According to r2SCAN+rVV10, an isolated slab with 8 metal-atom layers built from bulk P21/c Hf$_{0.5}$Zr$_{0.5}$O$_{2}$ in the (110) orientation (Hf and Zr in alternate planes, with 1 × (O replaced by 2 Cl) on each face per 38 Å² cell) (remark: not checked against measurements) has a mean bond length in cation layer 7 (counted from the face with the higher vacuum level) of 2.157 Å and a mean bond length in cation layer 8 (counted from the face with the higher vacuum level) of 2.161 Å.